Ca₂SnSe₄ (space group Pbam), (010) surface, slab thickness = 5.8 Å
functional: r2SCAN meta-GGA
γ_surf: 0.64 J m-2

RaCd₂P₂ (space group I4/mmm), (101) surface, slab thickness = 12.2 Å
functional: HSE06 hybrid DFT
ionization energy: 4.76 eV

Mg₂Pt₄AlSi₃ (space group P4̄m2), neutral silicon antisite on the magnesium site, 40-atom supercell, referenced to the pure elements
functional: HSE06 hybrid DFT
remark: doubtful: it includes the strain energy of another functional's geometry
ΔEf: 2.49 eV

Ra2LuMoO6 (space group Fm-3m), (110) surface, 5.9 Å film
functional: HSE06 hybrid DFT
theoretical E_gap: 0.00 eV